DFT results

Formula & Space group & Case & Theory & Result \\
\hline
Na2Ni(CN)4·3H2O & P-1 & - & r2SCAN & shear modulus 7 GPa; Young's modulus 20 GPa \\
Mg$_2$ReIr$_4$B$_2$As & P4/mbm & - & r2SCAN & magnetic moment 0.00 μB per atom \\
ScHf2Sb & Cmcm & - & r2SCAN+rVV10 & shear modulus 51 GPa; Young's modulus 131 GPa \\
KSr$_2$Si$_4$O$_{10}$F & P2$_1$/c & - & r2SCAN & shear modulus 26 GPa; Young's modulus 69 GPa \\
CuSbTe & C2/m & - & r2SCAN+rVV10 & formation energy 0.03 eV per atom \\
half-Heusler ZrPtSn & - & - & r2SCAN & density 10.36 g/cm³; energy above competing phases -266 meV/atom; cohesive energy 6.00 eV/atom \\
hafnium nitride (Hf$_6$N$_5$) & C2/m & $\mathrm{O_{i}}$ & r2SCAN & binding energy of one added O atom 4.57 eV; volume that one added O atom takes up 1.3 Å³; change of the cell's net moment with one O atom added 0.00 μB \\
tantalum nickel telluride (TaNi$_2$Te$_3$) & P2$_1$/m & - & r2SCAN+rVV10 & magnetic moment 0.00 μB per atom \\